First-principles data

Al$_2$Mn$_2$Sr$_3$As$_2$O$_5$ [I4/mmm] | r2SCAN | magnetization M: 0.00 μB per atom
H2IClO5 [Cm] | r2SCAN+D4 | magnetization M: 0.00 μB per atom